{"compound": "Ba₂SnO₂Te₂", "space_group": "P2₁/m", "method": "r2SCAN meta-GGA", "remark": "doubtful: two programs disagree under PBEsol", "lattice constant c [Å]": 10.16, "β of the conventional cell [°]": 105.5}
{"compound": "RbMoTeO₆", "space_group": "P3̄1c", "method": "r2SCAN-L", "density of states within about 0.4 eV of the Fermi level [states/eV per atom]": 0.186}
{"compound": "Mn₅Co", "space_group": "P6̄2m", "method": "r2SCAN-L", "calculated band gap [eV]": 0.00}
{"compound": "CrWN₂", "space_group": "Cm", "method": "DFT (PBEsol)", "magnetic moment [μB per atom]": 0.00}
{"compound": "Sc₂Ru₄GaTl", "space_group": "P4/mmm", "method": "PET-MAD-S 1.6 (machine-learned potential)", "volume [Å³ per atom]": 15.8}
{"compound": "BeAg₂SnSe₄", "space_group": "I4̄", "method": "HSE06 hybrid DFT", "calculated smallest direct gap [eV]": 1.423}
{"compound": "TaNi₄Al₅", "space_group": "P4/mmm", "method": "r2SCAN meta-GGA", "density of states within about 0.2 eV of the Fermi level [states/eV per atom]": 0.379}
{"compound": "RaSrCaFeS6", "space_group": "F-43m", "system": "spins alternating (111) planes", "method": "HSE03", "calculated band gap [eV]": 0.00}
{"compound": "ilmenite-type LiNbO₃", "system": "under uniaxial strain of +2.25% in the [11̄00] direction", "method": "GW (G0W0@HSE06)", "calculated band gap [eV]": 6.31, "measured": "unstrained LiNbO3 (R3c): optical gap = 3.81 eV (powder, direct allowed Tauc fit, UV-Visible Tauc plot)"}
{"compound": "Pd2CuSn", "space_group": "Fm-3m", "method": "r2SCAN meta-GGA", "remark": "without LO-TO splitting", "highest zone-center phonon [cm⁻¹]": 178}
{"compound": "LaSb", "space_group": "P63/mmc", "method": "HSE12", "calculated band gap [eV]": 0.21, "measured": "LaSb (NaCl type, Fm-3m): band gap = 0 eV (a metal, no gap)"}
{"compound": "Si₂CN₄", "space_group": "Aea2", "method": "r2SCAN meta-GGA", "calculated smallest direct gap [eV]": 4.949}
{"compound": "BaNb₄O₆", "space_group": "P4/mmm", "method": "r2SCAN meta-GGA", "density of states within about 0.4 eV of the Fermi level [states/eV per atom]": 0.231}
{"compound": "BaSrIn2", "space_group": "R3m", "method": "MACE-MPA-0 (machine-learned potential)", "volume [Å³ per atom]": 40.6}
{"compound": "CaSbO3", "space_group": "R-3", "system": "+4.5% shear strain between [11-20] and [0001]", "method": "DFT-LDA", "energy relative to the unstrained cell [meV/atom]": 4.661, "shear stress [GPa]": 2.461}
{"compound": "CBrN", "space_group": "I4mm", "method": "DFT-LDA", "lowest optical phonon at the zone centre (negative if imaginary) [cm⁻¹]": 139.1}